inverse spinel CuFe2O4 (Imma) was studied in r²SCAN+D4, where its formation energy per atom equals -1.44 eV/atom. Measurements on CuFe2O4 (phase not stated) find a formation enthalpy of -231.35 kcal/mol (298 K).
Within vdW-DF2, CsLu7Se11 (Cmce) is found to have a formation energy per atom of -1.85 eV/atom.
Within r²SCAN+D3, chalcopyrite InCuTe₂ is found to have a formation energy per atom of -0.33 eV/atom. Experimentally, InCuTe2 (I-42d) has a formation enthalpy of -107.1 kJ/mol.
AlNb₄C₃ MAX phase was studied in PBEsol, where its formation energy per atom equals -0.64 eV/atom.
Within MS2, andradite (Fe₂Ca₃Si₃O₁₂) is found to have a formation energy per atom of -2.66 eV/atom. Measurements on Fe2Ca3Si3O12 (Ia-3d) find a formation enthalpy of -5761.6 kJ/mol (andradite, 298 K).
Within vdW-DF-cx, seligmannite (CuPbAsS₃) is found to have a formation energy per atom of -0.34 eV/atom.
Within OFR2, Ru2TiSi (Fm-3m) is found to have a formation energy per atom of -0.89 eV/atom.
H3PO4 (P21/c) was studied in revPBE (remark: it relaxed far from the starting structure), where its formation energy per atom equals -1.41 eV/atom. In the lab, it shows a formation enthalpy of -1284.4 kJ/mol (298 K).